First-principles data

## Fe₇Ni (Im3̄m, cubic), -0.8% biaxial strain in the (111) plane
EAM (force field) results
volume: 11 Å³ per atom

## Fe₂CoNi (P4/mmm, tetragonal), -1.5% uniaxial strain along [100]
MEAM (force field) results
volume: 11 Å³ per atom

## AuF (Fm-3m)
LDA results
volume: 14 Å³ per atom

## PbSnCS (P3m1, trigonal)
rev-vdW-DF2 results
volume: 24 Å³ per atom